Relaxed structures from a DFT study of an ordered monolayer of the thiol C18H38S (R-SH → RS* + ½ H2, R = octadecyl) on bare TiC(100)

They can include metastable forms, forms that only their symmetry keeps from distorting, and reference structures, such as a clean host or a free molecule. Many lattices were held, and may come from another functional. Learned potentials proposed many of the starting structures, and made any amorphous part.

A slab (26 C, 37 H, 1 S and 8 Ti atoms), relaxed in rev-vdW-DF2 with the first 8 atoms held:
72
Lattice="-0.8474 4.2368 0 -4.2368 -0.8474 0 0 0 48" pbc="T T F"
Ti -2.118 -0.424 1
C 0 0 1
C -2.542 1.695 1
Ti -0.424 2.118 1
C -2.118 -0.424 3.16
Ti 0 0 3.16
Ti -2.542 1.695 3.16
C -0.424 2.118 3.16
C -0.005 0.005 5.327
C -2.548 1.698 5.325
Ti -0.427 2.121 5.288
Ti -2.959 3.808 5.273
Ti -0.018 0.032 7.38
Ti -2.576 1.701 7.377
C -0.427 2.122 7.481
C -2.144 -0.407 7.604
S -2.347 3.394 9.256
H -3.302 0.644 9.953
C -2.682 -0.1 10.485
H -4.186 3.312 10.81
H -1.32 1.373 11.264
C -1.914 0.519 11.642
H -1.188 -0.214 12.048
H -3.568 1.715 12.368
C -2.842 0.98 12.768
H -3.444 0.12 13.117
H -1.521 2.473 13.617
C -2.098 1.591 13.956
H -1.348 0.864 14.326
H -3.789 2.696 14.735
C -3.018 1.992 15.107
H -3.569 1.098 15.458
H -1.774 3.551 15.949
C -2.285 2.629 16.287
H -1.481 1.948 16.629
H -3.185 -0.636 17.116
C -3.2 2.959 17.466
H -3.672 2.025 17.831
H -1.204 0.369 18.267
C -2.484 3.651 18.624
H -1.624 3.033 18.947
H -3.421 0.273 19.497
C -2.54 -0.311 19.826
H -3.788 2.964 20.207
H -1.459 1.402 20.583
C -1.838 0.431 20.962
H -0.943 -0.14 21.275
H -3.637 1.231 21.859
C -2.731 0.68 22.176
H -3.09 -0.292 22.57
H -1.682 2.426 22.901
C -2.037 1.453 23.297
H -1.128 0.907 23.612
H -3.843 2.238 24.194
C -2.928 1.701 24.513
H -3.275 0.729 24.915
H -1.894 3.464 25.223
C -2.242 2.492 25.626
H -1.328 1.955 25.946
H -4.05 3.277 26.517
C -3.137 2.742 26.839
H -3.484 1.769 27.24
H -1.264 0.27 27.557
C -2.455 3.532 27.955
H -1.54 2.998 28.275
H -3.417 0.069 28.841
C -2.506 -0.465 29.167
H -3.701 2.796 29.557
H -1.489 1.308 29.935
C -1.828 0.32 30.289
H -1.792 4.021 30.674
H -2.514 0.486 31.135

A slab (26 C, 37 H, 1 S and 8 Ti atoms), relaxed in rev-vdW-DF2 with the first 8 atoms held:
72
Lattice="-0.8474 4.2368 0 -4.2368 -0.8474 0 0 0 48" pbc="T T F"
Ti -2.118 -0.424 1
C 0 0 1
C -2.542 1.695 1
Ti -0.424 2.118 1
C -2.118 -0.424 3.16
Ti 0 0 3.16
Ti -2.542 1.695 3.16
C -0.424 2.118 3.16
Ti -2.113 -0.417 5.274
C -2.547 1.689 5.327
Ti -0.426 2.115 5.286
C -0.851 4.23 5.325
Ti -2.573 1.676 7.378
Ti -0.854 4.203 7.376
C -0.428 2.115 7.481
C -2.982 3.787 7.601
S -1.697 0.191 9.255
H -4.009 2.603 9.946
C -3.282 3.239 10.482
H -2.448 2.6 10.818
H -3.949 0.325 11.249
C -3.077 -0.238 11.632
H -2.367 0.514 12.029
H -0.813 3.15 12.373
C -4.352 3.066 12.767
H -3.467 2.508 13.129
H -0.834 0.921 13.595
C -4.156 -0.443 13.943
H -3.478 0.355 14.3
H -1.76 2.894 14.748
C -1.115 3.718 15.11
H -4.426 2.388 15.478
H -1.912 0.638 15.908
C -0.964 0.194 16.269
H -0.341 1.046 16.602
H -2.691 2.647 17.126
C -2.101 3.521 17.463
H -1.146 3.11 17.847
H -2.959 0.377 18.221
C -1.995 -0.015 18.6
H -1.416 0.871 18.924
H -3.671 2.427 19.482
C -3.104 3.321 19.806
H -2.137 2.941 20.193
H -3.987 0.146 20.555
C -3.013 -0.221 20.937
H -2.454 0.68 21.252
H -4.658 2.217 21.839
C -4.102 3.121 22.152
H -3.127 2.757 22.535
H -0.753 0.785 22.903
C -4.012 -0.422 23.283
H -3.458 0.484 23.593
H -1.413 2.864 24.192
C -0.855 3.769 24.501
H -4.114 2.56 24.878
H -1.737 0.586 25.262
C -0.759 0.226 25.637
H -4.438 0.284 25.944
H -2.388 2.663 26.546
C -1.829 3.567 26.855
H -0.849 3.205 27.223
H -2.706 0.383 27.632
C -1.726 0.018 27.999
H -1.166 0.92 28.31
H -3.353 2.45 28.89
C -2.795 3.349 29.21
H -1.815 2.982 29.571
H -3.678 0.159 30.033
C -2.69 -0.208 30.359
H -2.126 0.658 30.743
H -3.7 3.335 31.2

A slab (26 C, 37 H, 1 S and 8 Ti atoms), relaxed in rev-vdW-DF2 with the first 8 atoms held:
72
Lattice="-0.8474 4.2368 0 -4.2368 -0.8474 0 0 0 48" pbc="T T F"
Ti -2.118 -0.424 1
C 0 0 1
C -2.542 1.695 1
Ti -0.424 2.118 1
C -2.118 -0.424 3.16
Ti 0 0 3.16
Ti -2.542 1.695 3.16
C -0.424 2.118 3.16
Ti -2.114 -0.416 5.274
C -2.547 1.689 5.325
Ti -0.426 2.115 5.287
C -0.85 4.23 5.327
Ti -2.572 1.677 7.376
Ti -0.852 4.201 7.379
C -0.425 2.114 7.481
C -2.984 3.788 7.604
S -1.71 0.203 9.257
H -3.655 2.376 9.96
C -3.365 3.302 10.488
H -3.437 -0.42 10.813
H -1.537 2.474 11.267
C -2.416 3.03 11.645
H -2.033 3.987 12.051
H -3.456 1.276 12.374
C -3.089 2.242 12.772
H -3.988 2.79 13.113
H -1.267 1.444 13.629
C -2.169 1.99 13.965
H -1.804 2.962 14.353
H -3.198 0.243 14.726
C -2.838 1.221 15.102
H -3.742 1.77 15.428
H -1.037 0.414 15.999
C -1.923 1.001 16.306
H -1.533 1.983 16.642
H -3.808 3.547 17.189
C -2.611 0.319 17.487
H -3.522 0.891 17.748
H -1.69 3.819 18.515
C -1.725 0.217 18.728
H -1.324 1.225 18.956
H -3.624 2.887 19.811
C -2.456 -0.301 19.966
H -3.385 0.286 20.095
C -1.627 -0.183 21.245
H -1.603 3.373 21.202
H -1.209 0.843 21.288
C -2.423 -0.419 22.528
H -3.36 0.167 22.47
H -3.579 2.755 22.603
H -1.265 1.024 23.621
C -1.667 0.004 23.787
H -1.632 3.59 23.942
H -3.444 0.619 24.835
C -2.531 0.031 25.046
H -3.725 3.245 25.293
H -1.413 1.633 25.955
C -1.82 0.645 26.25
H -0.943 0.028 26.525
H -3.62 1.406 27.164
C -2.725 0.83 27.467
H -3.098 -0.157 27.805
H -1.655 2.522 28.276
C -2.043 1.547 28.632
H -1.155 0.969 28.953
H -3.849 2.351 29.493
C -2.964 1.782 29.828
H -3.349 0.809 30.188
H -1.916 3.508 30.657
C -2.292 2.524 30.983
H -1.434 1.956 31.379
H -2.994 2.694 31.814

A slab (8 C and 8 Ti atoms), relaxed in rev-vdW-DF2 with the first 8 atoms held:
16
Lattice="-0.8474 4.2368 0 -4.2368 -0.8474 0 0 0 48" pbc="T T F"
Ti -2.118 -0.424 1
C 0 0 1
C -2.542 1.695 1
Ti -0.424 2.118 1
C -2.118 -0.424 3.16
Ti 0 0 3.16
Ti -2.542 1.695 3.16
C -0.424 2.118 3.16
Ti -2.118 -0.424 5.3
C 0 0 5.314
C -2.542 1.695 5.314
Ti -0.424 2.119 5.298
Ti 0 0.001 7.396
Ti -2.542 1.695 7.396
C -2.118 -0.423 7.501
C -0.424 2.119 7.505

A slab (56 C, 74 H, 2 S and 20 Ti atoms), relaxed in rev-vdW-DF2 with the first 20 atoms held:
152
Lattice="0 11.0156 0 -4.2368 -0.8474 0 0 0 48" pbc="T T F"
Ti -2.118 -0.424 1
C 0 0 1
C -2.542 1.695 1
Ti -0.424 2.118 1
Ti -2.966 3.813 1
C -0.847 4.237 1
C -3.39 5.931 1
Ti -1.271 6.355 1
Ti -3.813 8.05 1
C -1.695 8.474 1
C -2.118 -0.424 3.16
Ti 0 0 3.16
Ti -2.542 1.695 3.16
C -0.424 2.118 3.16
C -2.966 3.813 3.16
Ti -0.847 4.237 3.16
Ti -3.39 5.931 3.16
C -1.271 6.355 3.16
C -3.813 8.05 3.16
Ti -1.695 8.474 3.16
C -2.542 1.685 5.326
Ti -0.413 2.118 5.281
Ti -2.978 3.814 5.294
C -0.857 4.233 5.332
C -3.393 5.931 5.335
Ti -1.288 6.374 5.285
Ti -3.806 8.045 5.285
C -1.687 8.465 5.316
C -4.231 10.167 5.317
Ti -2.109 10.587 5.276
Ti -2.541 1.658 7.369
Ti -0.882 4.213 7.378
Ti -3.391 5.908 7.391
Ti -1.673 8.523 7.401
Ti -4.209 10.107 7.36
C -2.975 3.802 7.483
C -3.813 8.064 7.487
C -2.098 10.57 7.499
C -0.428 2.079 7.554
C -1.266 6.338 7.608
S -0.054 2.639 9.235
S -1.87 6.813 9.264
H -1.582 0.82 9.747
H -4.119 4.713 9.886
H -3.496 10.038 10.172
C -0.832 1.359 10.348
C -0.648 6.089 10.478
H -1.877 4.377 10.916
C -4.067 -0.452 10.966
H -0.172 6.955 10.968
H -1.362 1.942 11.12
H -1.177 9.736 11.223
C -1.319 5.153 11.473
H -3.327 0.11 11.563
H -3.808 3.074 11.759
C -0.543 10.386 11.855
H -3.16 8.11 12.02
H -2.063 5.706 12.077
C -0.289 4.482 12.391
H -1.23 -0.094 12.542
C -3.827 8.688 12.692
H -1.582 2.826 12.915
H -3.927 4.408 12.91
H -0.915 7.86 13.069
H -3.166 9.356 13.277
C -0.902 3.534 13.422
H -3.422 1.374 13.517
C -0.314 8.587 13.649
H -2.858 6.439 14.006
H -1.544 4.11 14.117
C -4.1 1.897 14.222
H -1.044 9.168 14.248
H -1.093 1.005 14.594
C -3.616 6.992 14.597
H -3.46 2.598 14.792
H -0.66 6.127 14.922
C -0.477 1.719 15.175
H -3.047 7.725 15.2
H -2.976 -0.415 15.321
C -0.096 6.861 15.528
H -1.18 2.232 15.861
H -2.605 4.766 15.872
C -3.686 0.097 16.001
H -0.856 7.407 16.121
H -0.655 10.196 16.348
C -3.387 5.273 16.47
H -3.078 0.809 16.591
H -0.382 4.36 16.727
C -0.078 10.931 16.942
H -2.85 6.005 17.103
H -2.555 8.845 17.181
C -4.076 4.239 17.361
H -0.82 0.423 17.591
H -2.33 3 17.649
C -3.305 9.348 17.822
H -0.614 5.584 17.976
H -0.269 8.424 18.147
C -3.105 3.489 18.271
H -2.74 10.083 18.426
H -0.076 2.558 18.526
C -3.948 8.317 18.751
H -2.562 4.215 18.905
H -2.181 7.096 19.025
C -3.771 2.44 19.159
H -2.016 1.205 19.432
H -0.471 9.667 19.382
C -2.95 7.589 19.651
H -0.308 3.773 19.785
H -4.149 5.812 19.947
C -2.786 1.696 20.06
H -3.987 -0.084 20.34
H -2.404 8.329 20.267
C -3.6 6.55 20.564
H -2.24 2.427 20.686
H -1.84 5.322 20.841
C -3.442 0.651 20.962
H -0.132 7.891 21.191
H -1.684 10.435 21.238
C -2.608 5.817 21.467
H -4.212 1.142 21.589
H -3.809 4.04 21.76
C -2.451 -0.083 21.865
H -2.061 6.554 22.084
H -3.659 9.162 22.166
C -3.263 4.778 22.378
H -1.901 0.655 22.479
H -1.504 3.552 22.659
C -3.106 9.899 22.78
H -4.032 5.274 23.001
H -1.359 8.653 23.062
C -2.271 4.05 23.284
H -3.871 -0.615 23.405
H -3.478 2.28 23.598
C -2.119 9.162 23.686
H -1.724 4.791 23.896
H -3.348 7.413 23.985
C -2.918 3.016 24.206
H -1.562 9.897 24.298
H -1.153 1.799 24.447
C -2.79 8.14 24.603
H -3.672 3.516 24.845
H -1.039 6.871 24.926
C -1.911 2.283 25.092
H -3.549 8.653 25.222
H -3.089 0.474 25.431
C -1.814 7.394 25.513
H -1.358 3.022 25.699
C -2.541 1.236 26.01
H -2.334 6.64 26.126
H -1.296 8.086 26.196
H -1.776 0.717 26.61
H -3.257 1.698 26.709

A slab (56 C, 74 H, 2 S and 20 Ti atoms), relaxed in rev-vdW-DF2 with the first 20 atoms held:
152
Lattice="0 11.0156 0 -4.2368 -0.8474 0 0 0 48" pbc="T T F"
Ti -2.118 -0.424 1
C 0 0 1
C -2.542 1.695 1
Ti -0.424 2.118 1
Ti -2.966 3.813 1
C -0.847 4.237 1
C -3.39 5.931 1
Ti -1.271 6.355 1
Ti -3.813 8.05 1
C -1.695 8.474 1
C -2.118 -0.424 3.16
Ti 0 0 3.16
Ti -2.542 1.695 3.16
C -0.424 2.118 3.16
C -2.966 3.813 3.16
Ti -0.847 4.237 3.16
Ti -3.39 5.931 3.16
C -1.271 6.355 3.16
C -3.813 8.05 3.16
Ti -1.695 8.474 3.16
C -4.231 -0.845 5.342
Ti -2.111 -0.422 5.298
C -2.545 1.701 5.331
Ti -0.443 2.126 5.279
Ti -2.973 3.808 5.278
C -0.852 4.232 5.308
C -3.395 5.942 5.309
Ti -1.276 6.362 5.283
Ti -3.793 8.033 5.28
C -1.69 8.474 5.334
Ti -4.219 -0.844 7.369
Ti -2.544 1.711 7.403
Ti -0.869 4.297 7.354
Ti -3.405 5.873 7.386
Ti -1.684 8.497 7.396
C -2.106 -0.419 7.495
C -2.984 3.836 7.477
C -1.256 6.331 7.463
C -0.409 2.129 7.626
C -3.804 8.063 7.657
S -0.99 1.994 9.336
S -3.099 7.518 9.265
H -0.133 4.263 9.563
H -1.9 4.175 9.944
C -0.923 3.687 10.098
H -0.979 9.148 10.094
H -3.176 10.11 10.458
C -4.228 8.209 10.57
C -3.768 9.528 11.192
H -0.051 8.246 11.319
H -0.431 -0.026 11.379
C -0.542 3.631 11.571
H -3.962 4.784 11.557
H -3.805 2.272 11.685
H -1.431 5.559 12.016
H -1.284 3.033 12.137
C -0.457 5.047 12.151
H -2.02 8.911 12.349
H -2.245 0.42 12.459
C -2.997 9.406 12.51
C -2.8 -0.238 13.158
H -3.562 8.752 13.203
H -3.794 0.235 13.282
C -0.058 5.076 13.625
H -3.412 6.202 13.565
H -3.336 3.688 13.756
H -0.876 7.035 14.061
H -0.807 4.52 14.222
C -4.152 5.647 14.177
H -1.437 1.812 14.426
H -1.081 10.328 14.408
C -2.092 -0.25 14.512
C -1.989 1.149 15.123
H -3.005 1.582 15.207
H -2.643 10.101 15.208
C -3.719 5.684 15.641
H -2.861 7.668 15.555
H -2.757 5.145 15.752
H -0.303 8.478 16.115
C -3.569 7.101 16.192
H -0.217 5.974 16.255
H -0.295 0.76 16.42
H -0.671 3.253 16.385
C -1.314 1.188 16.494
C -1.236 2.599 17.079
H -2.256 3.027 17.135
H -1.87 0.533 17.193
H -2.299 9.152 17.542
C -3.083 7.139 17.64
H -2.101 6.63 17.71
C -2.961 8.555 18.2
H -3.952 9.049 18.166
H -3.776 6.551 18.274
H -3.805 1.382 18.412
H -4.181 3.873 18.351
C -0.589 2.657 18.463
C -0.52 4.071 19.04
H -1.541 4.5 19.081
H -1.157 2.006 19.157
H -1.712 10.64 19.526
C -2.42 8.599 19.628
H -1.417 8.129 19.656
H -3.341 -0.542 20.196
C -2.333 10.014 20.198
H -3.48 5.347 20.328
H -3.065 7.98 20.283
H -3.107 2.855 20.395
C -4.128 3.284 20.432
C -4.064 4.698 21.011
H -0.848 5.976 21.041
H -0.468 3.481 21.12
H -1.081 1.105 21.503
H -0.74 9.618 21.608
C -1.753 10.066 21.61
C -1.68 0.466 22.182
H -2.695 0.908 22.199
H -2.798 6.815 22.323
H -2.365 9.431 22.28
H -2.427 4.321 22.376
C -3.448 4.751 22.408
C -3.385 6.16 22.997
H -0.169 7.439 23.028
H -4.03 4.098 23.088
H -0.428 2.583 23.472
H -0.059 0.089 23.568
C -1.078 0.524 23.586
C -1.015 1.94 24.157
H -2.035 2.372 24.177
H -1.672 -0.12 24.264
H -2.1 8.257 24.343
H -1.754 5.77 24.363
C -2.773 6.201 24.397
C -2.709 7.604 24.999
H -3.724 8.046 25.01
H -3.358 5.542 25.07
H -3.984 3.217 25.423
H -3.623 0.733 25.538
C -0.406 2.013 25.557
C -0.341 3.436 26.113
H -1.358 3.872 26.121
H -0.992 1.374 26.248
H -1.115 7.188 26.399
C -2.129 7.631 26.414
H -1.435 9.7 26.389
C -2.069 9.04 27.006
H -2.737 6.978 27.067
H -3.073 9.493 27.051
H -2.957 2.239 27.532
C -3.977 2.659 27.516
H -3.917 3.697 27.882
H -1.654 9.038 28.026
H -0.346 2.932 28.236

A slab (56 C, 74 H, 2 S and 20 Ti atoms), relaxed in rev-vdW-DF2 with the first 20 atoms held:
152
Lattice="5.9315 3.3894 0 -3.3894 5.9315 0 0 0 48" pbc="T T F"
C 0 0 1
Ti -0.424 2.118 1
C 1.695 2.542 1
Ti 3.813 2.966 1
C -0.847 4.237 1
Ti 1.271 4.66 1
C 3.389 5.084 1
Ti -1.271 6.355 1
C 0.847 6.779 1
Ti 2.966 7.202 1
Ti 0 0 3.16
C -0.424 2.118 3.16
Ti 1.695 2.542 3.16
C 3.813 2.966 3.16
Ti -0.847 4.237 3.16
C 1.271 4.66 3.16
Ti 3.389 5.084 3.16
C -1.271 6.355 3.16
Ti 0.847 6.779 3.16
C 2.966 7.202 3.16
C 0 0.015 5.309
Ti -0.437 2.104 5.286
C 1.702 2.531 5.318
Ti 3.811 2.968 5.298
C -0.848 4.244 5.306
Ti 1.28 4.677 5.299
C 3.392 5.086 5.318
Ti -1.271 6.352 5.309
C 0.85 6.777 5.338
Ti 2.971 7.192 5.3
Ti 1.679 2.587 7.367
Ti 5.887 3.402 7.397
Ti -0.815 4.2 7.379
C 1.254 4.606 7.409
C 2.985 7.25 7.428
C -0.437 2.139 7.5
C 3.823 2.97 7.516
Ti 3.387 5.086 7.496
Ti 0.935 6.795 7.472
C -1.254 6.379 7.559
S -1.715 5.808 9.193
S 2.053 5.597 9.646
H 0.824 2.772 10.014
H -0.303 7.607 9.986
C -1.17 7.078 10.412
H -2.092 3.672 10.457
C 1.117 2.1 10.844
H 1.724 8.374 10.847
C 2.952 6.6 10.916
H 0.206 1.537 11.119
H -0.812 6.475 11.263
C 2.056 7.629 11.598
H 2.497 3.517 11.693
H 3.318 5.86 11.652
H 0.243 4.575 11.812
C 1.618 2.932 12.023
H 1.142 7.121 11.953
H -2.337 5.511 12.471
C 0.576 3.88 12.607
H 4.738 4.117 12.72
H 1.978 2.252 12.821
C 2.691 8.35 12.791
H -0.318 3.307 12.922
C 5.099 3.382 13.467
H 2.02 5.242 13.46
H 3.042 7.603 13.531
H -0.237 6.335 13.711
H 4.201 2.818 13.785
C 1.136 4.663 13.792
H 0.635 1.316 14.356
H 1.518 3.949 14.549
C 0.137 5.605 14.456
H 4.299 5.801 14.585
C -0.256 0.741 14.67
H -0.75 5.031 14.788
C 4.67 5.074 15.335
H 1.624 6.923 15.313
H -3.282 5.939 15.418
H 2.771 2.112 15.583
C 0.733 6.355 15.645
H 3.782 4.497 15.658
H 0.202 3.022 16.206
C -0.251 7.304 16.323
H 1.106 5.621 16.387
C -0.684 2.444 16.531
H -2.057 4.118 16.463
H -1.144 6.737 16.649
H 4.631 2.675 17.195
C -1.684 3.385 17.206
H -0.308 1.716 17.278
H 2.389 3.803 17.456
H 3.36 6.199 17.531
C 0.346 8.042 17.519
H -0.206 4.706 18.076
C 2.751 3.062 18.197
H -2.451 5.825 18.344
H 0.71 7.303 18.26
C -1.097 4.135 18.403
H 1.856 2.497 18.518
H -0.726 3.401 19.146
H 4.247 4.356 19.074
C -2.084 5.085 19.084
H 2.016 5.501 19.338
C 3.348 3.796 19.395
H 2.954 7.906 19.408
H -0.59 6.385 19.958
H 3.707 3.053 20.136
C 2.369 4.751 20.075
H 0.576 1.602 20.238
C -1.487 5.822 20.282
H 1.467 4.192 20.39
C 0.927 0.847 20.97
H -1.123 5.08 21.021
H 3.878 6.021 20.966
H 1.666 7.198 21.237
H 0.023 0.289 21.282
C 2.97 5.47 21.281
H 2.442 2.103 21.873
H 3.316 4.717 22.017
C 2.005 6.436 21.967
H 0.248 3.303 22.149
C 1.529 1.557 22.182
H 1.093 5.889 22.276
C 0.569 2.527 22.873
H -2.397 4.283 22.869
H -1.521 6.729 22.915
H -0.353 1.988 23.164
H 4.746 2.959 23.172
C 2.619 7.132 23.181
H 2.105 3.726 23.812
H 2.957 6.363 23.904
C 1.673 8.103 23.885
C 1.174 3.203 24.104
H -0.085 4.965 24.064
H 0.746 7.571 24.175
H 1.479 2.426 24.832
C 0.232 4.192 24.792
H -2.705 5.884 24.821
H -0.694 3.667 25.098
H 4.436 4.617 25.123
C 2.294 8.759 25.118
H 1.772 5.404 25.703
C 4.75 3.816 25.815
H 2.599 7.97 25.832
C 0.852 4.875 26.012
H -0.426 6.645 26.005
H 3.836 3.316 26.175
H 1.175 4.102 26.734
H 5.236 4.295 26.68
C -0.098 5.854 26.701
H -1.004 5.34 27.063
H 0.379 6.346 27.563

A slab (30 C, 37 H, 1 S and 12 Ti atoms), relaxed in rev-vdW-DF2 with the first 12 atoms held:
80
Lattice="-3.3894 5.9315 0 -4.2368 -0.8474 0 0 0 48" pbc="T T F"
Ti -2.118 -0.424 1
C 0 0 1
Ti -4.66 1.271 1
C -2.542 1.695 1
C -5.084 3.389 1
Ti -2.966 3.813 1
C -2.118 -0.424 3.16
Ti 0 0 3.16
C -4.66 1.271 3.16
Ti -2.542 1.695 3.16
Ti -5.084 3.389 3.16
C -2.966 3.813 3.16
Ti -4.659 1.273 5.283
C -2.544 1.698 5.32
C -5.084 3.385 5.332
Ti -2.957 3.821 5.287
Ti -5.511 5.501 5.287
C -3.393 5.922 5.315
Ti -0.04 0.039 7.39
Ti -2.538 1.631 7.375
Ti -5.08 3.359 7.388
C -2.124 -0.41 7.476
C -4.661 1.245 7.497
C -2.975 3.783 7.619
S -6.759 3.618 9.237
H -2.88 1.29 9.765
H -1.4 2.051 10.401
H -4.26 3.231 10.373
C -3.168 3.31 10.518
C -2.488 1.949 10.572
H -5.815 5.16 11.271
H -2.985 3.874 11.45
H -0.981 0.019 11.906
C -2.748 1.267 11.92
C -2.071 -0.094 12.072
H -3.84 1.153 12.071
H -2.402 1.938 12.731
H -5.368 3.154 12.877
C -5.718 5.217 13.447
H -3.947 3.974 13.526
H -6.81 5.109 13.6
C -5.041 3.864 13.663
H -1.989 -0.011 14.233
H -5.012 1.192 14.477
C -5.313 3.261 15.041
H -3.558 1.992 15.076
C -4.649 1.899 15.248
H -6.406 3.165 15.195
H -4.963 3.963 15.823
H -0.375 0.082 16.069
C -4.893 1.305 16.635
H -3.145 0.027 16.651
C -4.235 -0.06 16.836
H -1.747 2.066 16.814
H -4.52 2.009 17.406
H -3.348 4.055 17.667
C -0.232 0.198 18.226
H -6.113 4 18.236
H -1.321 0.114 18.413
C -2.964 4.764 18.428
H -4.088 0.056 18.992
H -2.918 2.104 19.286
H -5.679 2.058 19.834
C -3.19 4.184 19.824
C -2.529 2.822 20.036
H -4.278 4.099 20.015
H -2.809 4.897 20.581
H -2.495 0.168 20.919
H -1.005 0.961 21.439
C -2.742 2.255 21.44
H -3.828 2.179 21.644
C -2.089 0.89 21.655
H -2.346 2.97 22.188
H -5.424 4.166 22.559
C -2.29 0.341 23.068
H -3.937 4.958 23.117
H -3.374 0.275 23.28
C -5.027 4.906 23.274
H -1.882 1.064 23.799
H -5.202 4.518 24.29

A slab (30 C, 37 H, 1 S and 12 Ti atoms), relaxed in rev-vdW-DF2 with the first 12 atoms held:
80
Lattice="-3.3894 5.9315 0 -4.2368 -0.8474 0 0 0 48" pbc="T T F"
Ti -2.118 -0.424 1
C 0 0 1
Ti -4.66 1.271 1
C -2.542 1.695 1
C -5.084 3.389 1
Ti -2.966 3.813 1
C -2.118 -0.424 3.16
Ti 0 0 3.16
C -4.66 1.271 3.16
Ti -2.542 1.695 3.16
Ti -5.084 3.389 3.16
C -2.966 3.813 3.16
Ti -4.659 1.271 5.281
C -2.544 1.695 5.32
C -5.085 3.386 5.33
Ti -2.958 3.823 5.289
Ti -5.51 5.5 5.286
C -3.393 5.922 5.319
Ti -0.037 0.036 7.397
Ti -2.535 1.633 7.363
Ti -5.086 3.365 7.386
C -2.125 -0.412 7.489
C -4.66 1.247 7.498
C -2.973 3.788 7.586
S -2.554 4.366 9.257
H -3.991 2.497 9.818
H -1.537 1.703 10.072
C -3.218 3.039 10.388
C -2.145 2.095 10.913
H -3.339 0.297 10.968
H -3.717 3.588 11.204
H -5.683 1.802 11.567
C -2.763 0.92 11.679
H -4.355 5.653 11.656
C -1.72 0.059 12.393
H -3.491 1.299 12.422
H -6.188 4.116 12.366
H -1.172 0.684 13.124
C -5.713 4.783 13.113
H -3.876 3.642 13.29
H -6.533 5.124 13.774
H -5.827 2.132 13.912
C -4.704 3.984 13.939
H -3.515 1.573 14.716
C -5.313 2.775 14.653
H -4.234 4.652 14.687
H -6.103 3.12 15.347
C -4.287 1.939 15.42
H -1.22 0.965 15.451
H -3.75 2.587 16.14
H -3.12 -0.487 16.171
C -4.896 0.751 16.165
C -3.863 -0.106 16.899
H -1.411 1.967 16.89
H -4.194 4.859 16.966
H -3.291 0.532 17.601
H -6.078 3.421 17.685
C -3.624 5.499 17.666
H -0.978 -0.049 18.391
C -6.829 3.799 18.406
H -3.744 2.815 18.452
H -6.267 4.439 19.112
H -1.397 2.279 19.246
C -3.204 3.468 19.165
H -3.316 0.792 19.932
C -2.183 2.635 19.94
H -3.976 3.845 19.863
C -2.796 1.437 20.667
H -5.9 2.433 20.674
H -0.988 0.249 20.755
C -1.781 0.599 21.444
H -3.582 1.792 21.36
H -6.318 4.703 21.405
H -1.27 1.239 22.188
H -4.001 4.08 22.248
C -5.794 5.327 22.152
H -3.187 -0.249 22.846
C -4.788 4.467 22.917
H -5.28 3.602 23.391
H -4.29 5.045 23.712

A slab (30 C, 37 H, 1 S and 12 Ti atoms), relaxed in rev-vdW-DF2 with the first 12 atoms held:
80
Lattice="-3.3894 5.9315 0 -4.2368 -0.8474 0 0 0 48" pbc="T T F"
Ti -2.118 -0.424 1
C 0 0 1
Ti -4.66 1.271 1
C -2.542 1.695 1
C -5.084 3.389 1
Ti -2.966 3.813 1
C -2.118 -0.424 3.16
Ti 0 0 3.16
C -4.66 1.271 3.16
Ti -2.542 1.695 3.16
Ti -5.084 3.389 3.16
C -2.966 3.813 3.16
Ti -4.662 1.273 5.282
C -2.54 1.699 5.321
C -5.083 3.384 5.332
Ti -2.977 3.817 5.285
C -7.619 5.076 5.314
Ti -5.502 5.502 5.286
Ti -4.214 -0.797 7.388
Ti -2.52 1.634 7.376
Ti -5.077 3.359 7.389
C -2.12 -0.409 7.474
C -4.648 1.247 7.497
C -2.946 3.789 7.626
S -3.637 4.259 9.236
H -1.79 1.555 9.892
H -3.555 1.545 10.135
H -5.812 3.025 10.429
C -2.604 1.937 10.545
C -2.596 3.463 10.528
H -6.02 5.273 11.409
H -3.043 3.864 11.456
H -0.967 -0.152 11.725
C -2.415 1.422 11.979
C -2.008 -0.045 12.088
H -3.355 1.59 12.538
H -1.647 2.036 12.491
H -5.24 3.286 12.995
C -5.513 5.366 13.523
H -3.77 4.088 13.561
C -4.859 4.004 13.747
H -3.195 -0.617 13.803
H -1.671 0.17 14.219
H -4.782 1.366 14.6
C -5.084 3.436 15.148
H -3.321 2.177 15.173
H -6.172 3.34 15.337
C -4.409 2.081 15.361
H -4.712 4.157 15.903
H -4.347 -0.575 16.173
H -2.88 0.219 16.751
C -4.634 1.49 16.751
C -3.968 0.128 16.942
H -1.485 2.244 16.941
H -4.256 2.195 17.518
H -3.063 4.24 17.75
C -4.193 -0.472 18.329
H -5.832 4.185 18.33
H -1.044 0.286 18.518
C -6.921 4.095 18.518
H -3.813 0.23 19.097
H -2.633 2.277 19.345
H -5.4 2.225 19.912
C -2.912 4.348 19.907
C -2.25 2.986 20.106
H -4.001 4.26 20.095
H -6.771 4.206 20.673
H -2.212 0.322 20.959
H -0.729 1.116 21.494
C -2.471 2.401 21.501
C -1.814 1.038 21.704
H -3.559 2.317 21.697
H -2.084 3.108 22.261
H -5.153 4.302 22.58
C -2.019 0.472 23.11
H -3.667 5.088 23.148
H -3.103 0.404 23.319
C -4.757 5.035 23.303
H -1.612 1.187 23.85
H -4.933 4.637 24.315
